{"formula": "Pd5CoCu4Bi2", "sg": "Cm", "xc": "DFT (PBEsol)", "first-shell ⟨d⟩ at the Pd site [Å]": 2.748}
{"formula": "Pd3Ag5", "sg": "P2/m, No. 10", "xc": "r2SCAN meta-GGA", "first-shell ⟨d⟩ at the Pd site [Å]": 2.823}
{"formula": "Pd7Nb2", "sg": "C2/m, No. 12", "xc": "r2SCAN meta-GGA", "first-shell ⟨d⟩ at the Pd site [Å]": 2.806}
{"formula": "In4Pd5Ni", "sg": "C2/m, No. 12", "xc": "r2SCAN meta-GGA", "first-shell ⟨d⟩ at the Pd site [Å]": 2.765}